Computed values

amorphous Si–Al–O–N (27.7 at.% Si, 11.3 at.% Al, 38.4 at.% O and 22.6 at.% N); DFT-HSE06 (remark: a learned potential made the glass); calculated gap with tail states: 4.795 eV
amorphous Si89Al11 oxide; DFT-HSE06 (remark: a learned potential made the glass); calculated gap with tail states: 6.454 eV
amorphous Si–Y–O (20.1 at.% Si, 15.8 at.% Y and 64 at.% O); DFT-HSE06 (remark: a learned potential made the glass); calculated gap with tail states: 5.689 eV
amorphous Si64Al36 oxynitride with 27% N; DFT-r2SCAN (remark: a learned potential made the glass); calculated gap with tail states: 3.572 eV
amorphous Si–Al–O–N (28.2 at.% Si, 7.1 at.% Al, 60.2 at.% O and 4.5 at.% N); DFT-HSE06 (remark: a learned potential made the glass); calculated gap with tail states: 5.418 eV
amorphous Al–Si–O (19 at.% Al, 17.5 at.% Si and 63.5 at.% O); DFT-r2SCAN (remark: a learned potential made the glass); calculated gap with tail states: 4.508 eV
amorphous Si–La–O (19.2 at.% Si, 17 at.% La and 63.8 at.% O); DFT-HSE06 (remark: a learned potential made the glass); calculated gap with tail states: 5.630 eV
amorphous Y–Si–Al–Ti–O–N (17 at.% Y, 13.9 at.% Si, 5.4 at.% Al, 2.3 at.% Ti, 51.5 at.% O and 9.8 at.% N); DFT-HSE06 (remark: a learned potential made the glass); calculated gap with tail states: 4.133 eV
amorphous La–Si–O–N (25.2 at.% La, 13.6 at.% Si, 53.9 at.% O and 7.3 at.% N); DFT-HSE06 (remark: a learned potential made the glass); calculated gap with tail states: 4.619 eV
amorphous Si–Sr–O–N (30.3 at.% Si, 8.1 at.% Sr, 47.4 at.% O and 14.2 at.% N); DFT-HSE06 (remark: a learned potential made the glass); calculated gap with tail states: 4.578 eV
amorphous Al–Si–Sc–O (15 at.% Al, 12.4 at.% Si, 10.1 at.% Sc and 62.5 at.% O); DFT-HSE06 (remark: a learned potential made the glass); calculated gap with tail states: 5.634 eV
amorphous Si–Al–O (21.7 at.% Si, 13.9 at.% Al and 64.3 at.% O); DFT-HSE06 (remark: a learned potential made the glass); calculated gap with tail states: 5.809 eV